Computed values

- monoclinic ZrO2 in #14, Pt(Zr) defect, spin-polarized, total moment 1 μB at charge state -3 and 0 μB at charge state -4, not the lowest-energy structure but a metastable one at charge state -4: HISS (remark: one charge is never the lowest (negative U); it has rearranged away from the named sites; a lower electronic state was found; such barriers missed their lab check, and real ones can be far lower) classical electron capture barrier at charge -3 from the configuration coordinate diagram 0.14 eV, Marcus barrier height for electron trapping at the defect with charge -3 0.12 eV
- bare TiN(100), surface Ti atom (bonded to 5 N, and to I of the adsorbate; level with the adsorbate-free surface's top heavy atom) beside reacted HI (split into I (on Ti) and H (on Ti)), coverage 0.86 per nm²: PBEsol ΔSCF on r2SCAN+rVV10 geometries (remark: its lab check passed, but had no case like this; other products may be lower) XPS chemical shift of Ti 2p3/2 from the substrate component 0.27 eV
- the reaction NiCp(NO)* → Ni(NO)* + (Cp)* on Al/Ni-terminated NiAl(110) precovered with 2.1 CH3CH(CH2)CH3 per nm², 0.94 nm² cell: harmonic transition-state theory on rev-vdW-DF2 (remark: this method missed its lab check on clean surfaces' barriers; a lower path may have been missed; DFT didn't follow the whole path; may be too fast, as any rise to the separated fragments isn't counted) log10 of the rate constant of the forward reaction in s⁻¹ at 200 °C -11.0, log10 of the rate constant of the forward reaction in s⁻¹ at 300 °C -6.7, log10 of the rate constant of the forward reaction in s⁻¹ at 400 °C -3.6, log10 γ (reaction probability per gas-phase collision with the surface, no blocking by the layer, 300 °C) -4.5
- α-cristobalite SiO2(101) slab bearing 4.9 single silanols (≡Si-OH) per square nanometer of surface, band of the O-H stretch of OH bonded to Si (one mode per cell) at the reacting site before the step B-O-H* + Hf(NMe2)4 → B-O-Hf(NMe2)3* + HNMe2 (earlier: BCl3 binds at O-H and loses Cl as HCl, then H2O replaces the grafted group's Cl with OH, releasing HCl (twice)), lateral cell size 1.6 nm²: DFT (PBEsol) (remark: not checked against measurements) absolute IR intensity A per cell (E-field perpendicular to the surface) 15 km/mol
- borosilicate glass with an atomic ratio B:Si = 4:15 (modeled as Si30B8O72), one He atom, at one cell's bottleneck, in a ring of 8 Si, 3 B and 11 O atoms, centred 1.99 Å from the nearest atom of the undisturbed glass, closest contact He to O 2.34 Å: r2SCAN+rVV10 (remark: the glass is a bond-switching model) jump length across the barrier 4.1 Å, greatest start-to-end displacement of an atom of the glass matrix in the activated hop 0.1 Å, ΔE‡ for that one hop from the shallower to the deeper site (coarser settings) 0.17 eV, barrier height of that single hop above the lower of its two minima, at coarser numerical settings 0.26 eV
- bare Ir(111) surface, C atom (bonded to 3 H and C; one of 6 alike) of intact adsorbed W(NtBu)2(NMe2)2, coverage 0.63 × 10¹⁴ cm⁻²: r2SCAN ΔSCF on r2SCAN+rVV10 geometries (remark: not checked against measurements) initial-state part of the C 1s shift (relative to C bonded to 3 H and C in gaseous W(NtBu)2(NMe2)2, after adding the adsorbate-free surface's work function) 1.75 eV
- interstitial H near the interface of SiO2 on relaxed Si0.25Ge0.75(001), 1.5 Å into the amorphous SiO2 from interface 2, bonded to 1 O at charge +1, bonded to 1 Si at charge -1, Fermi level at the VBM of Si0.25Ge0.75, against H2 molecules: HSE06 hybrid DFT (remark: one site in one model; the H stays a proton, with its electrons on the stack's own atoms; not checked against measurements) defect formation energy in charge state 0 1.33 eV
- hydroxylated monoclinic HfO2(-111) with 2.3 singly coordinated (terminal) OH, 2.3 bridging OH and 2.3 H2O per nm², reaction O-H* + AlMe3 → O-AlMe2* + CH4 (first ligand exchange), 1.31 nm² slab cell: transition-state theory on r2SCAN+rVV10 (remark: this method missed its lab check on barriers; other bonds change too) lg(k/s⁻¹), adsorbed state → TS, at 100 °C 7.6, lg(k/s⁻¹), adsorbed state → TS, at 200 °C 8.8, lg(k/s⁻¹), adsorbed state → TS, at 300 °C 9.6, lg(k/s⁻¹), adsorbed state → TS, at 400 °C 10.2